MgZn2O3 (space group P63mc, hexagonal), at a pressure of 3 GPa by PBEsol → orientationally averaged effective hole mass (harmonic average) 0.665 m_e
SnSi5Ge6 (space group C2, monoclinic), under biaxial strain of +2% in the (010) plane by PBE (remark: doubtful: the gap is so narrow that the bands may be inverted) → orientationally averaged effective hole mass (harmonic average) 0.060 m_e